compound, theory, remark, minimum energy thermochemically required for the reaction at 0 K [eV]
Br-loss channel forming RhClBr⁻ in DEA to gaseous RhClBr2, ωB97M-V//ωB97X-D3(BJ), not checked against measurements; a ground state's spin is unsure, -1.97
the gas-phase dissociative electron attachment e⁻ + TaH3 → TaH2 + H⁻, CCSD(T)//ωB97X-D3(BJ), not checked against measurements; a ground state's spin is unsure, 2.48